Simulation summary

m-hafnium oxide, Nᵢ-Ti_Hf complex | DFT-HSE06 (remark: Ti_Hf–N_i can rearrange into a lower defect) | magnetic moment (q = +3): 0 μB | magnetic moment (q = +2): 1 μB | magnetic moment (q = +1): 0 μB | magnetic moment (q = -1): 0 μB
wurtzite gallium nitride, Sc_Ga-S_N complex | DFT-HSE06 | magnetic moment (q = +1): 0 μB
silicon-I, Siᵢ-Pt_Si complex | DFT-HSE06 (remark: Pt_Si–Si_i(0) has rearranged away from the named sites) | magnetic moment (q = 0): 0 μB
wurtzite AlN (P63mc), C on N's site next to Zr on Al's site | DFT-HSE06 (remark: C_N–Zr_Al(+4) may not be converged; another spin is within 0.1 eV) | magnetic moment (q = +4): 0 μB
monoclinic gallium oxide, Zn_Ga-In_Ga complex | DFT-HSE06 | magnetic moment (q = +1): 2 μB | magnetic moment (q = 0): 1 μB | magnetic moment (q = -1): 0 μB
alpha-alumina, Zn_Al-La_Al complex | DFT-HSE06 | magnetic moment (q = 0): 1 μB | magnetic moment (q = -1): 0 μB
4H-silicon carbide, Ti_Si-Si_C complex | DFT-HSE06 | magnetic moment (q = +1): 1 μB | magnetic moment (q = 0): 0 μB | magnetic moment (q = -1): 1 μB
alpha-quartz silica (#154), As_Si-Al_Si complex | DFT-HSE06 | magnetic moment (q = +1): 1 μB | magnetic moment (q = 0): 0 μB | magnetic moment (q = -2): 0 μB